Calculated properties

## rhombohedral Sr2PtAl (R3m, No. 160), (11-20) slab, 10.8 Å thick film
PBEsol results
workfunction: 3.0 eV

## rhombohedral La2RuSi (R3m, No. 160), (11-20) slab, 10.4 Å thick film
HSE06 results
workfunction: 3.0 eV

## SrZrPt2 (P4/mmm), (110) surface, 9.6 Å film
r2SCAN results
workfunction: 3.0 eV

## hexagonal VCu2 (P6/mmm, No. 191), (10-10) slab, 10.7 Å thick film
HSE06 results
workfunction: 5.1 eV

## monoclinic Ta4MoVC6 (C2/m, No. 12), (100) slab, 9.3 Å thick film
HSE06 results
workfunction: 4.0 eV

## hexagonal Mg3Y3CuZn2 (P-62m, No. 189), (10-10) slab, 12.8 Å thick film
HSE06 results
workfunction: 3.0 eV

## tetragonal Y5PdIn4 (P4/mmm, No. 123), (110) slab, 5.0 Å thick film
r2SCAN results
workfunction: 3.2 eV

## tetragonal KCeSe4 (P4/nbm, No. 125), (100) slab, 9.4 Å thick film
PBEsol results
workfunction: 3.8 eV

## ScNb2B6 (P6/mmm), (10-10) surface, 18.6 Å film
PBEsol results
workfunction: 4.9 eV

## monoclinic Y6AsSe5 (C2/m, No. 12), (010) slab, 6.0 Å thick film
HSE06 results
workfunction: 2.5 eV

## trigonal SrYPt2P2 (P-3m1, No. 164), (11-20) slab, 8.2 Å thick film
LDA results
workfunction: 3.9 eV

## tetragonal Sc5Pd4Zn (P4/mmm, No. 123), (110) slab, 4.6 Å thick film
PBEsol results
workfunction: 3.5 eV

## Zr5NiZn4 (P4/mmm), (110) surface, 9.2 Å film
PBEsol results
workfunction: 4.1 eV

## alpha-RuP4 (P21/c), (010) surface, 7.0 Å film
PBEsol results
workfunction: 5.1 eV

## tetragonal TaNi4Al5 (P4/mmm, No. 123), (110) slab, 8.0 Å thick film
r2SCAN results
workfunction: 4.6 eV

## HfTaSi, (001) surface slab, thickness ≈ 7 Å, indices referred to the ordered cell, Ti substituted for the outermost Hf
PBEsol results
workfunction: 3.9 eV

## tetragonal Pd5AgZn4 (P4/mmm, No. 123), (101) slab, 11.4 Å thick film
r2SCAN results
remark: doubtful
workfunction: 4.2 eV

## tetragonal Sr4CaZn (P4/mmm, No. 123), (110) slab, 11.1 Å thick film
r2SCAN results
workfunction: 2.6 eV

## orthorhombic La2Ru2Al (Immm, No. 71), (100) slab, 8.0 Å thick film
r2SCAN results
workfunction: 3.1 eV

## tetragonal TiIrAl2 (I-4m2, No. 119), (100) slab, 5.8 Å thick film
HSE06 results
workfunction: 4.3 eV

## cubic Rh3Sn (Pm-3m, No. 221), (111) slab, 9.0 Å thick film
r2SCAN results
workfunction: 4.7 eV

## orthorhombic TaPt5 (Cmmm, No. 65), (010) slab, 11.8 Å thick film
r²SCAN+SOC results
workfunction: 4.9 eV

## cubic HfCrRuAl (F-43m, No. 216), (110) slab, 6.6 Å thick film
mBEEF results
workfunction: 4.4 eV

## monoclinic MgAg3ZnGa (P2_1/m, No. 11), (001) slab, 8.9 Å thick film
r2SCAN results
remark: doubtful
workfunction: 4.1 eV

## HfNbAu (P4/nmm), (100) surface, 6.8 Å film
HSE06 results
workfunction: 3.7 eV

## Zr4NbPd3, (110) surface slab, thickness ≈ 7 Å, Ag substituted for the outermost Pd
PBEsol results
workfunction: 4.2 eV

## ZrNb2N (P4/nmm), (100) surface, 9.8 Å film
HSE06 results
workfunction: 3.3 eV

## rhombohedral InSnSb (R3m, No. 160), (11-20) slab, 6.3 Å thick film
PBEsol results
workfunction: 4.2 eV

## CaY4Rh5 (P4/mmm), (110) surface, 7.2 Å film
PBEsol results
workfunction: 3.8 eV

## tetragonal Au5Zn4Ge (P4/mmm, No. 123), (110) slab, 4.5 Å thick film
PBEsol results
workfunction: 4.8 eV

## EuRu2As2, (101) surface slab, thickness ≈ 8 Å, Sb substituted for the outermost As
PBEsol+U results
workfunction: 4.6 eV

## tetragonal Ti5AlSb2 (I4/mcm, No. 140), (101) slab, 11.5 Å thick film
HSE06 results
workfunction: 3.8 eV